Computed values

compound, space group, case, method, remark, result, observed
HfGeSi2O8, "Pmmm, No. 47", -, PBE, -, average high-frequency dielectric constant 4.252; polarization-averaged long-wavelength refractive index 2.062, -
TiSnPt2S2Se6, "Cm, No. 8", -, rev-vdW-DF2, -, mean separation ⟨d⟩ between tin and its 6 closest neighbors 2.657 Å; mean separation ⟨d⟩ between titanium and its 6 closest neighbors 2.579 Å, -
MgIr2Si, "Fm-3m, No. 225", -, PBEsol, -, density of states N(E) averaged over approximately EF ± 0.2 eV 0.391 states/eV per atom; mean Fermi velocity ⟨vF⟩ 3.211 10⁵ m/s, -
GeSi2N4, "P21/m, No. 11", -, PBE, -, computed largest gap near EF 3.495 eV; computed electronic gap between occupied and empty levels 3.495 eV, -
InAlO3, "Cm, No. 8", -, PBE, -, V/N 11.9 Å3/atom, -
WTiN2, P-3m1, "(10-10) surface, 4.9 Å film", PBE, -, surface energy 1.87 J/m^2, -
PbFe2ZrO6, "R3, No. 146", -, PBE, "not the ground state; doubtful: the average over energy may be far from the value at the Fermi level itself, and can even change the other way", density of states N(E) averaged over approximately EF ± 0.4 eV 0.246 states/eV per atom; DOS spin polarization near EF -10.72 %, -
ordered Ge0.75Si0.25, "Pmm2, No. 25", "point defect P(Ge) (site 3 of 3), under -3% of biaxial strain in the (100) plane ({110} on the underlying cubic axes), 1 in 48", PBEsol, -, lattice parameter along the a axis 3.858 Å; b lattice parameter 4.036 Å; unit-cell edge length c 5.441 Å; average of the 4 shortest interatomic distances from the doping site 2.356 Å; atomic volume change ΔΩ/Ω0 0.018 %, -
Sc2V, "P-6m2, No. 187", "(11-20) face, 11.7 Å film", PBE, -, net magnetic moment μ 0.52 μ_B/atom, -
EuPb3Te4, "Pm-3m, No. 221", -, WC, -, maximum local spin moment 6.786 Bohr magnetons, -
ordered Zr0.5Ti0.5Si, "Pmc21, No. 26", "point defect V(Zr) (q = 0), 32-atom cell, from the pure elements", PET-MAD-S 1.6 (machine-learned potential), -, defect formation enthalpy ΔHf 3.58 eV, -
ordered Ge0.5Si0.5O2, "P21, No. 4", -, PBE, doubtful, avg. NN distance rNN 1.673 Å, -
TaW, -, "slab model of the (100) surface, about 11 Å thick, with Al for the outermost W", PBEsol, -, avg. NN distance rNN 2.703 Å; vertical height h between the lowest and highest atoms 9.295 Å; distance from a substituted site to the nearest host atom in the film 2.662 Å, -
Si3CGe2, "Imm2, No. 44", "(100) face, 7.2 Å film", PBEsol, -, surface energy 1.15 J/m^2, -
zinc-blende GaAs, F-43m, "(110) surface, 8.2 Å film", HSE06@PBE, -, computed band gap 1.67 eV, bulk GaAs (F-43m): band gap = 1.43 eV (bulk)
CaAl2Ga2O7, "P-1, No. 2", -, PBE, -, transverse acoustic velocity vT in polycrystalline form 3.377 km/s; Debye temperature from elastic constants 475.0 K, -
HfOS (hafnium oxysulfide), "P213, No. 198", "(001) face, 11.3 Å film", CHGNet 0.3.0 (machine-learned potential), -, surface energy 0.84 J/m^2, -
Fe2CoPd, P4/mmm, "(110) surface, 3.9 Å film", PBE, -, avg. NN distance rNN 2.404 Å; distance between the top and bottom atomic planes of the slab 1.955 Å; separation of the closest pair of atoms 2.325 Å, -
Ta2O5 (tantalum(V) oxide), "Pmmn, No. 59", "(010) face, 19.5 Å film", HSE06@PBE, -, valence band maximum below the vacuum level 6.81 eV, -
NbMo2, "Fmmm, No. 69", "(010) face, 6.8 Å film", PBEsol, -, work function φ 4.73 eV, -
marcasite-type copper diselenide, -, "(100) face, 5.1 Å film", revPBE, -, work function φ 4.86 eV, -
CuZn2GaS4, "I-42m, No. 121", -, SevenNet-0 (machine-learned potential), -, ΔHf -0.69 eV atom⁻¹, -
ordered Ga0.5In0.5Sb, "P3m1, No. 156", "(11-20) face, 6.6 Å film", LDA, -, electron affinity χ 4.67 eV, -
IrPtCo2Ni4Si8, "Cm, No. 8", -, PW91, -, V/N 13.0 Å3/atom, -